Compound & Symmetry & Case & Theory & Remark & Isotropic ²⁷Al hyperfine coupling a [MHz] & Axial ²⁷Al hyperfine coupling b (A∥ = a + 2b) [MHz] \\
\hline
2H-AlN & - & Zn substituting for Al (ZnAl), charge 0, spin 1/2, about C3v symmetry, nucleus: Al with 4 N at 1.89 to 1.90 Å, 4.91 Å from the atom with the most spin, mean of 3 alike & hybrid DFT (HSE06) & the isotropic part lacks core polarization & 0.83 & 1.02 \\
theta-Al₂O₃ & C2/m & N–N defect pair (NO–NO), charge -1, spin 1/2, on the O site with 3 Al at a mean 1.79 Å and the O site with 3 Al at a mean 1.79 Å, about C2h symmetry, nucleus: Al with 3 O at 1.77 to 1.80 Å and 1 N at 1.78 Å, 1.78 Å from the atom with the most spin, mean of 4 alike & hybrid DFT (HSE06) & this charge is never the stable one; the isotropic part lacks core polarization & -22.0 & -0.93 \\